DFT results

Compound & Symmetry & Theory & Near-Fermi-level density of states (DOS, window half-width ≈ 0.2 eV) [states/eV per atom] & Average electron speed at the Fermi level [10⁵ m/s] \\
\hline
hexagonal U₂Hf & P6/mmm & MS1 & 1.695 & 2.214 \\